Calculated properties

Co20V3B6 (No. 225), compare: mixture by BEEF-vdW against the same mixture relaxed again → BEEF-vdW energy relative to the mixture of competing phases 25 meV per atom
hercynite (iron aluminate), compare: mixture by BEEF-vdW against the same mixture relaxed again → BEEF-vdW energy relative to the mixture of competing phases 51 meV per atom